SnGeSi4 (Cm), +2.4% uniaxial strain along [100]
functional: GFN1-xTB (tight binding)
energy relative to the unstrained structure: 5.015 meV atom⁻¹
uniaxial stress (+ tensile, − compressive): 2.589 GPa

Ge2Si (I-4m2), +1% biaxial strain in the (001) plane
functional: GFN1-xTB (tight binding)
energy relative to the unstrained structure: 1.605 meV atom⁻¹
half-trace of the in-plane stress tensor (compression negative): 1.071 GPa

trigonal HgZnSe2 (P3m1), [11-20], [1-100] shear strain component = +4.5%
functional: MACE-MPA-0+D3(BJ) (machine-learned potential)
energy relative to the unstrained structure: 2.107 meV atom⁻¹
shear stress τ: 0.586 GPa

WMoO6 (P21), -3% biaxial strain in the (001) plane
functional: PBEsol
energy relative to the unstrained structure: 8.235 meV atom⁻¹
half-trace of the in-plane stress tensor (compression negative): -3.739 GPa

Cd2Ta2O7 (Fd-3m), +4.5% biaxial strain in the (110) plane
functional: SevenNet-l3i5 (machine-learned potential)
energy relative to the unstrained structure: 45.54 meV atom⁻¹
half-trace of the in-plane stress tensor (compression negative): 11.77 GPa

hexagonal Mn3Ir (P63/mmc), biaxially strained by -0.8% in the (11-20) plane
functional: PET-OMAD-S (machine-learned potential)
energy relative to the unstrained structure: 2.379 meV atom⁻¹
half-trace of the in-plane stress tensor (compression negative): -4.311 GPa

Sc2TaVO8 (I-4), -1% biaxial strain in the (001) plane
functional: MACE-MPA-0 (machine-learned potential)
energy relative to the unstrained structure: 2.595 meV atom⁻¹
half-trace of the in-plane stress tensor (compression negative): -3.776 GPa

monoclinic Ta3Nb2C5 (C2/m), biaxially strained by -1.2% in the (010) plane
functional: PET-OMat-S (machine-learned potential)
energy relative to the unstrained structure: 6.153 meV atom⁻¹
half-trace of the in-plane stress tensor (compression negative): -7.295 GPa

monoclinic AlCl3 (aluminum trichloride) (C2/m), -0.5% [010] uniaxial strain
functional: PBE+D3(BJ)
energy relative to the unstrained structure: 0.142 meV atom⁻¹
uniaxial stress (+ tensile, − compressive): -0.343 GPa

hexagonal LaY (P-6m2), (0001)-plane biaxial strain: +3.6%, cell clamped out of plane
functional: PBEsol
remark: doubtful
energy relative to the unstrained structure: 19.75 meV atom⁻¹

hexagonal indium mononitride, biaxially strained by +1.5% in the (0001) plane
functional: LAK
energy relative to the unstrained structure: 5.086 meV atom⁻¹
half-trace of the in-plane stress tensor (compression negative): 3.494 GPa

orthorhombic Cu2InAlO4 (Imm2), biaxially strained by +0.5% in the (100) plane
functional: PBE
energy relative to the unstrained structure: 0.552 meV atom⁻¹
half-trace of the in-plane stress tensor (compression negative): 1.652 GPa

trigonal InGaSb2 (P3m1), biaxially strained by -2% in the (0001) plane
functional: PBE+D3
energy relative to the unstrained structure: 8.108 meV atom⁻¹
half-trace of the in-plane stress tensor (compression negative): -2.072 GPa

Cd2SeTe (P3m1), -1% uniaxial strain along [1-100]
functional: PBEsol
energy relative to the unstrained structure: 0.433 meV atom⁻¹
uniaxial stress (+ tensile, − compressive): -0.404 GPa

tetragonal Ba3SnTi2O9 (P4/mmm), (100)-plane biaxial strain: +1%, cell clamped out of plane
functional: rigid-ion Morse (force field)
energy relative to the unstrained structure: 2.887 meV atom⁻¹
half-trace of the in-plane stress tensor (compression negative): 3.399 GPa

HfO2 (Pca21), +2.4% uniaxial strain along [100], other dimensions held
functional: PBEsol
energy relative to the unstrained structure: 7.136 meV atom⁻¹
uniaxial stress (+ tensile, − compressive): 8.190 GPa